Pt$_{2}$CuIn (P4/mmm) by PET-OMat-S (machine-learned potential) -> Hill shear modulus 61.27 GPa, VRH Young's modulus 163.7 GPa, elastic tensor component C$_{11}$ 231.6 GPa, elastic tensor component C$_{12}$ 124.7 GPa, elastic tensor component C$_{13}$ 137.5 GPa, elastic tensor component C$_{33}$ 230.8 GPa
Ti$_{3}$MoAlCo (Amm2) by EAM (force field) -> Hill shear modulus 33.22 GPa, VRH Young's modulus 90.92 GPa, max. Γ phonon freq. (computed cell) 303.1 cm-1, enthalpy of mixing ΔH$_{mix}$ from the Cmmm end members Ti$_{3}$MoAl$_{2}$ and Ti$_{3}$MoCo$_{2}$ 11.07 meV/atom, Poisson's ratio (Voigt–Reuss–Hill average) 0.369, polycrystalline P-wave velocity 5.364 km/s
MgHf5Ni6 (Immm) by MACE-MPA-0 (machine-learned potential) -> Hill shear modulus 39.83 GPa, VRH Young's modulus 107.5 GPa, max. Γ phonon freq. (computed cell) 249.6 cm-1, Poisson's ratio (Voigt–Reuss–Hill average) 0.350, polycrystalline P-wave velocity 3.972 km/s, v$_{t}$ (polycrystal) 1.909 km/s
antiperovskite Sr3SnO (Pm-3m) by SevenNet-l3i5 (machine-learned potential) -> Hill shear modulus 19.41 GPa, VRH Young's modulus 49.31 GPa, elastic tensor component C$_{11}$ 61.40 GPa, elastic tensor component C$_{12}$ 22.93 GPa, elastic tensor component C$_{44}$ 19.53 GPa, Poisson's ratio (Voigt–Reuss–Hill average) 0.270
Ga$_{2}$Al$_{2}$BAs$_{5}$ (R3m) by PET-OMat-S (machine-learned potential) -> Hill shear modulus 42.34 GPa, VRH Young's modulus 105.7 GPa, elastic tensor component C$_{11}$ 127.5 GPa, elastic tensor component C$_{12}$ 42.65 GPa, elastic tensor component C$_{13}$ 34.04 GPa, elastic tensor component C$_{33}$ 153.3 GPa
Hf$_{4}$Ag$_{3}$PdCu$_{4}$ (I4mm) by MACE-MPA-0 (machine-learned potential) -> Hill shear modulus 42.69 GPa, VRH Young's modulus 115.3 GPa, max. Γ phonon freq. (computed cell) 158.9 cm-1, enthalpy of mixing ΔH$_{mix}$ from the P4/mmm end members HfPdCu and HfAgCu -7.736 meV/atom, Poisson's ratio (Voigt–Reuss–Hill average) 0.350, polycrystalline P-wave velocity 4.012 km/s
MgPb$_{2}$S$_{2}$Se (P3m1) by PET-OMat-S (machine-learned potential) -> Hill shear modulus 28.54 GPa, VRH Young's modulus 72.56 GPa, elastic tensor component C$_{11}$ 83.82 GPa, elastic tensor component C$_{12}$ 34.89 GPa, elastic tensor component C$_{13}$ 37.31 GPa, elastic tensor component C$_{33}$ 89.40 GPa
Tl$_{2}$CSe$_{3}$ (C2/c) by PET-OMat-S (machine-learned potential) (remark: doubtful: it relaxed to a cell whose proportions differ from the given one's by over 8%) -> Hill shear modulus 3.23 GPa, VRH Young's modulus 8.16 GPa, max. Γ phonon freq. (computed cell) 762.1 cm-1, Poisson's ratio (Voigt–Reuss–Hill average) 0.262, polycrystalline P-wave velocity 1.312 km/s, v$_{t}$ (polycrystal) 0.745 km/s
YRhZn$_{4}$ (F-43m) by r²SCAN -> Hill shear modulus 63.72 GPa, VRH Young's modulus 161.8 GPa, elastic tensor component C$_{11}$ 207.1 GPa, elastic tensor component C$_{12}$ 72.04 GPa, elastic tensor component C$_{44}$ 61.31 GPa, Poisson's ratio (Voigt–Reuss–Hill average) 0.270
Cs4Cu3AgO4 (Fmm2) by PBEsol -> Hill shear modulus 9.15 GPa, VRH Young's modulus 24.58 GPa, max. Γ phonon freq. (computed cell) 606.0 cm-1, enthalpy of mixing ΔH$_{mix}$ from the I4/mmm end members CsAgO and CsCuO -0.002 meV/atom, Poisson's ratio (Voigt–Reuss–Hill average) 0.344, polycrystalline P-wave velocity 2.746 km/s
TiMo$_{2}$Si$_{3}$Ge$_{3}$ (C2) by PET-OMat-S (machine-learned potential) -> Hill shear modulus 115.9 GPa, VRH Young's modulus 281.9 GPa, max. Γ phonon freq. (computed cell) 363.9 cm-1, enthalpy of mixing ΔH$_{mix}$ from the C222 end members TiMo$_{2}$Ge$_{6}$ and TiMo$_{2}$Si$_{6}$ 35.52 meV/atom, Poisson's ratio (Voigt–Reuss–Hill average) 0.216, polycrystalline P-wave velocity 6.840 km/s
Ba$_{4}$Cu$_{4}$Co$_{2}$O$_{4}$SeS$_{3}$ (Amm2) by PET-OMat-S (machine-learned potential) (remark: doubtful: it relaxed to a cell whose proportions differ from the given one's by over 8%) -> Hill shear modulus 37.64 GPa, VRH Young's modulus 96.59 GPa, max. Γ phonon freq. (computed cell) 551.4 cm-1, enthalpy of mixing ΔH$_{mix}$ from the I4/mmm end members Ba$_{2}$Cu$_{2}$CoO$_{2}$S$_{2}$ and Ba$_{2}$Cu$_{2}$CoO$_{2}$Se$_{2}$ -0.322 meV/atom, Poisson's ratio (Voigt–Reuss–Hill average) 0.283, polycrystalline P-wave velocity 4.579 km/s